DFT results

Q: What does r²SCAN give for YMgPd4In2 (R-3m)?
A: The reflectance (450 nm) is 39 %, the reflectance (550 nm) is 55 %, the reflectance (633 nm) is 62 % and the reflectance (650 nm) is 63 %.

Q: What does HSE give for KCeMnWO6 (R3m)?
A: The calculated band gap is 2.96 eV.